First-principles data

DFT-r2SCAN predicts that Mn4Ni7Zn (space group P4/mmm) has a density of 8.32 g/cm³, an energy above competing phases of 27 meV/atom, a cohesive energy of 4.14 eV/atom and a states at Fermi level of 0.34 per eV per atom.
DFT-HSE06 gives CaMnZnP₂ (space group P2₁/m) a computed band gap of 1.22 eV.
Measurements on Ta3Si (PTi3 type, P42/n) find a density of 14.11 g/cm³. DFT-r2SCAN gives Ta₃Si (space group I-4) a density of 14.09 g/cm³, an energy above competing phases of 27 meV/atom, a cohesive energy of 7.59 eV/atom and a states at Fermi level of 0.52 per eV per atom.
r2SCAN+U+rVV10 predicts that SnV₂O₄ (space group P2₁/c) has a computed least direct gap of 1.01 eV.
DFT-r2SCAN gives MgNbO₃ (space group R3c) a formation energy of -2.79 eV per atom.
DFT-r2SCAN predicts that InNb₃O₆ (space group P6₃22) has a volume of 12.4 Å³ per atom.
DFT-r2SCAN gives V₂MnB₂ (space group P4/mbm) a density of 6.43 g/cm³, an energy above competing phases of 47 meV/atom, a cohesive energy of 5.68 eV/atom and a states at Fermi level of 0.57 per eV per atom.
r2SCAN+rVV10 predicts that Mg₅Te₄S (space group I-4m2) has a density of 3.57 g/cm³, an energy above competing phases of 38 meV/atom and a cohesive energy of 3.34 eV/atom.